* SrCd2Sb2 (P-3m1), on the lattice of SrCd2As2: DFT (PBEsol) G_Hill 19.94 GPa, Young's modulus E in the Hill approximation 55.55 GPa, second-order elastic constant C11 132.7 GPa, second-order elastic constant C12 79.05 GPa, second-order elastic constant C13 63.62 GPa
* Ge₂Bi₂Te₅, 2D sheet: DFT-LDA theoretical energy gap 0.84 eV
* Zn6SSeTe4 (Cm): DFT-LDA theoretical minimum direct band gap 1.003 eV
* triclinic TaMn₂CoO₆ (P1, no. 1): DFT (PBEsol) lowest zone-centre optic mode frequency (negative when imaginary) 122.0 1/cm
* TaTiAlMo5 (I4mm): hybrid DFT (HSE06) electronic DOS in a window of about ±0.2 eV centered on the Fermi energy 0.674 states/eV per atom
* orthorhombic Si₂GeO₆ (C222, no. 21): HSE06@PBE theoretical energy gap 6.66 eV
* IrNi3Au6Al2 (P3m1): BEEF-vdW heat of formation -0.02 eV per atom
* monoclinic PtVSe₃Te (C2/m, no. 12): r²SCAN+rVV10 theoretical energy gap 0.00 eV